Simulation summary

| compound | method | remark | vibrational specific heat (harmonic, T = 500 K) [J/(g K)] | vibrational specific heat (harmonic, T = 600 K) [J/(g K)] |
|---|---|---|---|---|
| amorphous (Al2O3)0.351(SiO2)0.649 | r²SCAN+rVV10 | a learned potential made the glass | 0.992 | 1.05 |